First-principles data

Compound	Space group	System	Theory	Remark	Result
Ge$_{9}$Si$_{2}$C	#156	$\mathrm{Sn_{Si}}$ defect (site 2 of 2), 1 in 6	GFN1-xTB (tight binding)	-	density of states N(E) averaged over approximately E$_{F}$ ± 0.4 eV 0.163 states/eV per atom
Ti$_{3}$Ni$_{4}$	#148	-	AM05	-	density of states N(E) averaged over approximately E$_{F}$ ± 0.4 eV 0.922 states/eV per atom
Nb2WSi6	C222	-	LDA (VWN)	-	density of states N(E) averaged over approximately E$_{F}$ ± 0.4 eV 0.308 states/eV per atom
Mg2ScZn	P4mm	-	HSE06	-	density of states N(E) averaged over approximately E$_{F}$ ± 0.4 eV 0.477 states/eV per atom
YSc4Pd5	P4/mmm	-	r²SCAN+SOC	-	density of states N(E) averaged over approximately E$_{F}$ ± 0.4 eV 0.613 states/eV per atom
FeGe2	I4/mcm	Mn substituting for Fe, 1 in 8	HSE06	-	density of states N(E) averaged over approximately E$_{F}$ ± 0.4 eV 0.264 states/eV per atom; spin polarization around the Fermi energy 19.81 %; net spin magnetisation per cell 17.9 Bohr magnetons; highest spin magnetic moment among all atomic sites 3.785 Bohr magnetons
Ta$_{3}$TiVC$_{5}$	#160	$\mathrm{Zr_{Ta}}$ defect (site 3 of 3), 1 in 12	HSE03	doubtful: the cells may differ in a second way, such as a distortion that only some of them made, so their differences needn't come from the stated change	density of states N(E) averaged over approximately E$_{F}$ ± 0.4 eV 0.255 states/eV per atom
ordered Ni$_{7}$Ga$_{0.5}$Al$_{0.5}$	#123	-	PBEsol	-	density of states N(E) averaged over approximately E$_{F}$ ± 0.4 eV 1.356 states/eV per atom; spin polarization around the Fermi energy -38.55 %; highest spin magnetic moment among all atomic sites 0.505 Bohr magnetons
Ta3Cr	Fm-3m	-	r²SCAN-L	-	density of states N(E) averaged over approximately E$_{F}$ ± 0.4 eV 1.250 states/eV per atom
ZrRhAs	#157	-	SCAN+rVV10	-	density of states N(E) averaged over approximately E$_{F}$ ± 0.4 eV 0.488 states/eV per atom
V$_{2}$Nb$_{2}$C$_{3}$Si	#156	$\mathrm{Ta_{V}}$ defect (site 3 of 4), 8.33% Ta	r²SCAN+rVV10	-	density of states N(E) averaged over approximately E$_{F}$ ± 0.4 eV 0.512 states/eV per atom
Ir$_{7}$Si	#225	neutral $\mathrm{B_{i}}$ defect, 32-atom cell	PBEsol	-	density of states N(E) averaged over approximately E$_{F}$ ± 0.4 eV 0.718 states/eV per atom
Hf$_{2}$PtGa$_{2}$	#12	$\mathrm{Zr_{Hf}}$ defect (10-fold site), 1 in 12	r²SCAN	-	density of states N(E) averaged over approximately E$_{F}$ ± 0.4 eV 0.571 states/eV per atom
WPO$_{4}$F	#15	neutral $\mathrm{Va_{F}}$ defect, 28-atom cell	PBEsol	-	density of states N(E) averaged over approximately E$_{F}$ ± 0.4 eV 0.480 states/eV per atom
Ti$_{5}$Se$_{4}$	#87	-	LDA	-	density of states N(E) averaged over approximately E$_{F}$ ± 0.4 eV 0.721 states/eV per atom
TiRhPdGa	I-4m2	-	rMS-RPBEl	-	density of states N(E) averaged over approximately E$_{F}$ ± 0.4 eV 0.466 states/eV per atom